First-principles data

[r2SCAN meta-GGA] silicon-I, point defect Ar_i, most stable configuration on the diffusion path (remark: a rival form or path lies close; this method missed its lab check): relaxation volume in charge state 0 = 25.0 Å³